{"formula": "monoclinic SrGa2As2", "sg": "P2/m", "case": "H_i, at the defect's most favorable μ limit", "xc": "r2SCAN with HSE06 band edges", "ΔEf(q = +1) with the Fermi energy at the VBM [eV]": 1.26, "ΔEf(q = -1) with the Fermi energy at the VBM [eV]": 1.67}